PbSi (11-20) in P63mc, thickness t = 4.4 Å by DFT (PBE) => IP 4.8 eV